First-principles data

At the r2SCAN+rVV10 level, CsKSn2 (#15) shows a mean atomic volume of 43.4 Å³/atom.

According to DFT (r2SCAN), Sm2CF2 (P-3m1) has a mean atomic volume of 15.9 Å³/atom.

According to r2SCAN+rVV10, Cl2Ge2S (#63) has a mean atomic volume of 27.9 Å³/atom.

According to r2SCAN+rVV10, AlInNa2Te4 (#82) has a mean atomic volume of 35.0 Å³/atom.